PbY2I2 (R-3m)
functional: r2SCAN+rVV10
ρ<sub>calc</sub>: 5.99 g/cm3
E<sub>compound</sub> − E<sub>competing</sub> phases: -29 meV per atom
cohesive energy of the solid: 4.20 eV per atom

tetragonal ZnCN<sub>2</sub> (zinc carbodiimide) (I-42d, #122)
functional: r2SCAN meta-GGA
ρ<sub>calc</sub>: 3.34 g/cm3
E<sub>compound</sub> − E<sub>competing</sub> phases: -132 meV per atom
cohesive energy of the solid: 4.80 eV per atom

WO3 (R3c)
functional: r2SCAN meta-GGA
ρ<sub>calc</sub>: 7.13 g/cm3
E<sub>compound</sub> − E<sub>competing</sub> phases: 10 meV per atom
cohesive energy of the solid: 6.43 eV per atom
expt.: WO3 (P21/c): density 7.16 g/cm³ (specific gravity), cohesive energy 2439.8 kJ/mol (enthalpy of atomisation at 298.15 K)

orthorhombic Gd<sub>2</sub>ZrO<sub>5</sub> (Cmcm, #63)
functional: r2SCAN meta-GGA
ρ<sub>calc</sub>: 6.23 g/cm3
E<sub>compound</sub> − E<sub>competing</sub> phases: 54 meV per atom
cohesive energy of the solid: 7.20 eV per atom

tetragonal Zn<sub>4</sub>BeS<sub>5</sub> (I-4m2, #119)
functional: r2SCAN meta-GGA
ρ<sub>calc</sub>: 3.87 g/cm3
E<sub>compound</sub> − E<sub>competing</sub> phases: 22 meV per atom
cohesive energy of the solid: 3.45 eV per atom

La4TeS3 (R-3m)
functional: r2SCAN meta-GGA
ρ<sub>calc</sub>: 5.87 g/cm3
E<sub>compound</sub> − E<sub>competing</sub> phases: 12 meV per atom
cohesive energy of the solid: 5.63 eV per atom
N(E<sub>F</sub>): 0.44 per eV per atom

monoclinic Lu<sub>2</sub>Mo<sub>3</sub>O<sub>12</sub> (lutetium molybdate) (C2/c, #15)
functional: r2SCAN meta-GGA
ρ<sub>calc</sub>: 6.29 g/cm3
E<sub>compound</sub> − E<sub>competing</sub> phases: 8 meV per atom
cohesive energy of the solid: 6.20 eV per atom

Sr5V3O13 (P63/m)
functional: r2SCAN meta-GGA
ρ<sub>calc</sub>: 4.07 g/cm3
E<sub>compound</sub> − E<sub>competing</sub> phases: 20 meV per atom
cohesive energy of the solid: 5.89 eV per atom

pyrochlore Lu2V2O7 (Fd-3m)
functional: r2SCAN+U
ρ<sub>calc</sub>: 7.71 g/cm3

cubic Mn<sub>2</sub>CoRu (F-43m, #216)
functional: r2SCAN meta-GGA
ρ<sub>calc</sub>: 8.50 g/cm3
E<sub>compound</sub> − E<sub>competing</sub> phases: 124 meV per atom
cohesive energy of the solid: 4.41 eV per atom
N(E<sub>F</sub>): 0.53 per eV per atom

monoclinic Ag<sub>2</sub>In<sub>2</sub>GeS<sub>6</sub> (Cc, #9)
functional: r2SCAN+rVV10
ρ<sub>calc</sub>: 4.69 g/cm3
E<sub>compound</sub> − E<sub>competing</sub> phases: 0 meV per atom
cohesive energy of the solid: 3.61 eV per atom
expt.: density 4.6604 g/cm³ (monoclinic, calculated from X-ray cell, X-ray diffraction)

tetragonal LiHf<sub>4</sub>N<sub>5</sub> (I4/m, #87)
functional: r2SCAN meta-GGA
ρ<sub>calc</sub>: 11.68 g/cm3
E<sub>compound</sub> − E<sub>competing</sub> phases: -8 meV per atom
cohesive energy of the solid: 6.95 eV per atom
N(E<sub>F</sub>): 0.19 per eV per atom

orthorhombic Cd<sub>3</sub>Te<sub>2</sub>Se (Cmc2<sub>1</sub>, #36)
functional: r2SCAN+rVV10
ρ<sub>calc</sub>: 5.73 g/cm3
E<sub>compound</sub> − E<sub>competing</sub> phases: 7 meV per atom
cohesive energy of the solid: 2.52 eV per atom

monoclinic HgIn<sub>2</sub>Se<sub>3</sub> (C2/m, #12)
functional: r2SCAN+rVV10
ρ<sub>calc</sub>: 5.90 g/cm3
E<sub>compound</sub> − E<sub>competing</sub> phases: 55 meV per atom
cohesive energy of the solid: 2.85 eV per atom

tetragonal ZrV<sub>2</sub>Ga<sub>4</sub> (I4/mmm, #139)
functional: r2SCAN+rVV10
ρ<sub>calc</sub>: 7.29 g/cm3
E<sub>compound</sub> − E<sub>competing</sub> phases: -52 meV per atom
cohesive energy of the solid: 4.51 eV per atom
N(E<sub>F</sub>): 0.17 per eV per atom

triclinic AlGe (P-1, #2)
functional: revTPSS
ρ<sub>calc</sub>: 3.99 g/cm3
N(E<sub>F</sub>): 0.04 per eV per atom